HSE06+D3 run on tetragonal AgSbOS (P4/nmm, No. 129) finished: lattice constant a = 3.827 Å, c = 8.954 Å, ρ_calc = 7.032 g/cc, mean nearest-neighbour distance = 2.455 Å, average distance from Sb to its 4 nearest neighbors = 2.253 Å
HSE06+D3 run on monoclinic CdSn2I6 (C2/m, No. 12), sheet, number of layers: 2 finished: electron affinity χ = 3.6 eV
r2SCAN run on tetragonal TiNi4Al5 (P4/mmm, No. 123), Ag at the Ni position (Ag_Ni) (site 2 of 2), 1-in-16 replacement finished: density of electronic states g(E) within roughly 0.4 eV on either side of the Fermi level = 0.471 states/eV per atom
r2SCAN run on YGaAl2N4 (Pm), Pb substituting for Ga, 1 in 4 finished: net spin magnetization integrated over the cell = 1 Bohr magnetons, largest on-site spin moment = 0.212 Bohr magnetons
PBEsol run on Cs2TeCl4Br2 (I4/mmm), (100) surface, 11.3 Å film finished: γ_surf = 0.1 J m-2
PET-MAD-S 1.6 (machine-learned potential) run on Zn2AgF5 (Cmcm) finished: average volume per atom = 13 Å^3/atom
HSE06 run on monoclinic Na5NpO6 (C2/m, No. 12) finished: calculated widest DOS gap near the Fermi level EF = 3.300 eV, calculated energy gap between occupied and unoccupied states = 3.300 eV
r2SCAN run on tetragonal ZnCP2 (I-42d, No. 122) finished: average volume per atom = 24 Å^3/atom